First-principles data

gaseous PCl(NiPr2), name: chloro(diisopropylamido)phosphorus by ωB97M-V//ωB97X-D3(BJ) (remark: not checked against measurements) => adiabatic electron affinity Eea 1.34 eV
gaseous Ti(O)H2, name: dihydridooxotitanium by CCSD(T)//ωB97X-D3(BJ) => adiabatic electron affinity Eea 1.64 eV
gaseous AlH(AsH3), name: (arsine)hydridoaluminium by r2SCAN-D4//ωB97X-D3(BJ) (remark: not checked against measurements; the neutral has a lower form; this method's vertical and adiabatic electronic energies are in an impossible order, so at least one is poor) => adiabatic electron affinity (rearranged anion) 2.46 eV
gaseous ScEt(NH2), name: amido(ethyl)scandium by ωB97M-V//ωB97X-D3(BJ) (remark: not checked against measurements) => adiabatic electron affinity Eea 0.69 eV
gaseous Hf(O)H, name: hydridooxohafnium by ωB97M-V//ωB97X-D3(BJ) => adiabatic electron affinity Eea 1.49 eV
gaseous SiCl2(PMe3), name: dichloro(trimethylphosphine)silicon by ωB97M-V//ωB97X-D3(BJ) (remark: not checked against measurements) => adiabatic electron affinity for forming the anion as weakly bound fragments 0.37 eV, anion VDE (anion is a weakly bound complex of fragments) 1.56 eV
gaseous VCp(OH), name: (cyclopentadienyl)(hydroxo)vanadium by B2GP-PLYP-D3(BJ)//ωB97X-D3(BJ) (remark: not checked against measurements; the ion is at best metastable) => adiabatic electron affinity Eea -0.31 eV, vertical electron detachment energy of the anion 0.26 eV
gaseous InCl(hmds), name: (bis(trimethylsilyl)amido)chloroindium by ωB97M-V//ωB97X-D3(BJ) (remark: not checked against measurements) => adiabatic electron affinity Eea 2.97 eV
gaseous Hf(NMe2)3(NSi2H6), name: tris(dimethylamido)(disilylamido)hafnium by PBE0-D3(BJ)//ωB97X-D3(BJ) (remark: not checked against measurements; the ion is at best metastable) => adiabatic electron affinity Eea -0.25 eV, vertical electron detachment energy of the anion 0.95 eV
gaseous Ni(CO)2, name: dicarbonylnickel by CCSD(T)//ωB97X-D3(BJ) (remark: spin-contaminated) => adiabatic electron affinity Eea 0.38 eV
gaseous Ta(SH)3, name: tris(sulfanyl)tantalum by CCSD(T)//ωB97X-D3(BJ) (remark: not checked against measurements; a ground state's spin is unsure; the neutral has a lower form; this method's vertical and adiabatic electronic energies are in an impossible order, so at least one is poor) => adiabatic electron affinity (rearranged anion) 3.39 eV
gaseous VH(OEt)2, name: diethoxohydridovanadium by ωB97M-V//ωB97X-D3(BJ) (remark: not checked against measurements) => adiabatic electron affinity Eea 0.79 eV
gaseous Sc(NEtMe)(OH), name: (ethylmethylamido)(hydroxo)scandium by ωB97M-V//ωB97X-D3(BJ) (remark: not checked against measurements) => adiabatic electron affinity (rearranged anion) 0.63 eV
gaseous NbF4(NMe3), name: tetrafluoro(trimethylamine)niobium by ωB97M-V//ωB97X-D3(BJ) (remark: not checked against measurements) => adiabatic electron affinity Eea 0.65 eV
gaseous SeMe(tBu), name: (tert-butyl)(methyl)selenium by r2SCAN-D4//ωB97X-D3(BJ) (remark: not checked against measurements; the ion is at best metastable) => adiabatic electron affinity for forming the anion as weakly bound fragments -0.27 eV, anion VDE (anion is a weakly bound complex of fragments) 1.80 eV
gaseous Zn(allyl)2, name: bis(allyl)zinc by B2GP-PLYP-D3(BJ)//ωB97X-D3(BJ) (remark: not checked against measurements) => adiabatic electron affinity Eea 0.03 eV, vertical electron detachment energy of the anion 0.73 eV
gaseous Mg(EtCp)(OH), name: (ethylcyclopentadienyl)(hydroxo)magnesium by PBE0-D3(BJ)//ωB97X-D3(BJ) (remark: not checked against measurements; the ion is at best metastable) => adiabatic electron affinity Eea 0.16 eV, vertical electron detachment energy of the anion 0.76 eV
gaseous AuBr3, name: gold tribromide by r2SCAN-D4//ωB97X-D3(BJ) => adiabatic electron affinity Eea 4.25 eV
gaseous Co(CO)2(py), name: dicarbonyl(pyridine)cobalt by ωB97M-V//ωB97X-D3(BJ) (remark: not checked against measurements; a ground state's spin is unsure; spin-contaminated) => adiabatic electron affinity Eea 0.62 eV
gaseous W(CO)2, name: dicarbonyltungsten by PBE0-D3(BJ)//ωB97X-D3(BJ) => adiabatic electron affinity Eea 1.60 eV
gaseous B(NH3), name: ammineboron by CCSD(T)//ωB97X-D3(BJ) (remark: not checked against measurements; the neutral has a lower form; this method's vertical and adiabatic electronic energies are in an impossible order, so at least one is poor) => adiabatic electron affinity for forming the anion as weakly bound fragments 3.66 eV
gaseous Zr(O)H2, name: dihydridooxozirconium by B2GP-PLYP-D3(BJ)//ωB97X-D3(BJ) (remark: this method's mean absolute error is over its lab check's limit) => adiabatic electron affinity Eea 1.32 eV
gaseous AsMe2(OtBu), name: (tert-butoxy)dimethylarsine by B2GP-PLYP-D3(BJ)//ωB97X-D3(BJ) (remark: not checked against measurements; the ion is at best metastable) => adiabatic electron affinity Eea -0.65 eV, vertical electron detachment energy of the anion 1.05 eV
gaseous MgCp2, name: bis(cyclopentadienyl)magnesium by CCSD(T)//ωB97X-D3(BJ) (remark: not checked against measurements; the ion is at best metastable) => adiabatic electron affinity Eea -0.32 eV, vertical electron detachment energy of the anion 1.13 eV